Computed values

With PBEsol, we obtain for ZrVSi (P-62m) a formation energy from the elements of -0.71 eV/atom.

With SevenNet-0 (machine-learned potential), we obtain for Ca2MgNi4Al3 (P-4m2) a formation energy from the elements of -0.37 eV/atom.

With SevenNet-l3i5 (machine-learned potential), we obtain for LaFe2CoC (P4/mmm) a formation energy from the elements of 0.01 eV/atom.

With PBEsol, we obtain for Cs<sub>3</sub>PbSb<sub>3</sub> (Cm) a formation energy from the elements of -0.37 eV/atom.

Calculations on BeZnHgSe<sub>3</sub> (Cm) with r2SCAN yield a formation energy from the elements of -0.64 eV/atom.

With AM05, we obtain for KRuO<sub>3</sub> (Pm-3m) (remark: doubtful: it includes the strain energy of another functional's geometry) a formation energy from the elements of -1.25 eV/atom.

With PBEsol, we obtain for Zr10MoW (P-1) a formation energy from the elements of 0.03 eV/atom.

With HSE06, we obtain for GeS<sub>2</sub> (germanium disulfide) (Fd-3m) (remark: doubtful: it includes the strain energy of another functional's geometry) a formation energy from the elements of -0.19 eV/atom. When GeS2 (phase not stated) is measured, the formation enthalpy is -125.4 kJ/mol (298 K).

With r2SCAN, we obtain for CaGaSn4 (Immm) a formation energy from the elements of -0.19 eV/atom.

With r2SCAN, we obtain for Ga<sub>2</sub>Sb<sub>2</sub>NP<sub>3</sub> (P3m1) a formation energy from the elements of 0.08 eV/atom.

Calculations on HgGa<sub>2</sub>Te<sub>2</sub>Se<sub>2</sub> (P1) with r2SCAN yield a formation energy from the elements of -0.47 eV/atom.

Calculations on LaAlO<sub>3</sub> (lanthanum aluminate) (P2<sub>1</sub>/m) with PBEsol yield a formation energy from the elements of -3.29 eV/atom. Experiment gives LaAlO3 (perovskite, R-3c) a formation enthalpy of -1801.6 kJ/mol (298 K).

Calculations on Sn<sub>4</sub>Ge<sub>2</sub>S<sub>3</sub>Te<sub>3</sub> (P2/m) with WC (remark: doubtful: it includes the strain energy of another functional's geometry) yield a formation energy from the elements of -0.21 eV/atom.

Calculations on AgBr<sub>4</sub> (C2/m) with LDA (remark: doubtful: it includes the strain energy of another functional's geometry) yield a formation energy from the elements of -0.40 eV/atom.

With r2SCAN, we obtain for VFeCoAg (Pmmm) (remark: doubtful: it relaxed to a cell whose proportions differ from the given one's by over 8%) a formation energy from the elements of 0.26 eV/atom.

With PBEsol, we obtain for Sc<sub>4</sub>IrCo<sub>3</sub> (P4/mmm) a formation energy from the elements of -0.53 eV/atom.

With r2SCAN+D3(BJ), we obtain for Bi<sub>3</sub>SbS<sub>2</sub>Te<sub>4</sub> (R3m) a formation energy from the elements of -0.28 eV/atom.

Calculations on ScSiSe<sub>3</sub> (R-3) with rev-vdW-DF2 yield a formation energy from the elements of -1.07 eV/atom.

Calculations on V<sub>5</sub>RuSi<sub>2</sub> (P-4m2) with LDA (remark: doubtful: it includes the strain energy of another functional's geometry) yield a formation energy from the elements of -0.62 eV/atom.

Calculations on Ti2SiSbTe2 (P-4m2) with optB88-vdW yield a formation energy from the elements of -0.44 eV/atom.

With LDA, we obtain for CaTiO<sub>3</sub> (calcium titanate) (P4/mbm) a formation energy from the elements of -3.51 eV/atom. Measurements on CaTiO3 (monoclinic) find a formation enthalpy of -1662 kJ/mol.

Calculations on Hf<sub>4</sub>CuAg<sub>3</sub>Ge<sub>8</sub> (I-42m) with r2SCAN yield a formation energy from the elements of -0.30 eV/atom.

Calculations on Ti<sub>2</sub>SiN (R-3m) with RPA@r2SCAN yield a formation energy from the elements of -1.08 eV/atom.

With LAK, we obtain for MgPb<sub>3</sub>S<sub>3</sub>Se (R3m) (remark: doubtful: it includes the strain energy of another functional's geometry) a formation energy from the elements of -0.87 eV/atom.